First-principles data

SiO<sub>2</sub>(101) (α-cristobalite, 4.9 single silanols/nm²), band of the antisymmetric deformation of CH3 bonded to Si (6 modes per cell) at the reacting site before the step O-SiMe3* + [AlMe2(OiPr)]2 → O-Al2Me3(OiPr)2* + SiMe4 (earlier: SiMe3(NMe2) binds at O-H and loses NMe2 as HNMe2), supercell cross-section 1.6 nm² | r2SCAN+rVV10 (remark: not checked against measurements) | absolute IR intensity A per cell (E-field perpendicular to the surface): 9.5 km/mol